Calculated properties

With r2SCAN+rVV10 on rescaled rev-vdW-DF2 geometries, we obtain for B in place of one Al atom 1.1 Å below the Al-terminated Al3Ta(110) surface (remark: the same calculation in rev-vdW-DF2 missed its lab check on pure metals) a substitutional impurity formation energy (μ_B set by gaseous BH3 minus 3/2 H2, μ_Al by bulk solid Al) of 1.17 eV and a segregation energy E_seg with respect to the same type of site at a depth of 4.0 Å (negative if this site is favoured) of 0.65 eV. Calculations on one aluminum atom incorporated on the cobalt sublattice of CoSi at 4.3 Å below the Co/Si-terminated (100) face with rev-vdW-DF2 (remark: this method missed its lab check on pure metals; the clean slab may be magnetic) yield an E_f(Al_Co) vs. solid Al and FM bulk Co of 1.65 eV. With r2SCAN+rVV10 on rescaled rev-vdW-DF2 geometries, we obtain for Mo in place of one Si atom 1.5 Å below the Si-terminated IrSi(011) surface (axes b < a < c) (remark: the same calculation in rev-vdW-DF2 missed its lab check on pure metals; a whole plane shifted sideways, so it may depend on the slab's size) a substitution energy of Mo for Si relative to bulk Mo and bulk Si of 2.24 eV. Calculations on the Al-terminated NiAl(100) surface with one Al atom at 2.9 Å depth replaced by Ge with rev-vdW-DF2 (remark: this method missed its lab check on pure metals; the clean slab may be magnetic) yield a substitution energy of Ge for Al relative to bulk Ge and bulk Al of 1.15 eV.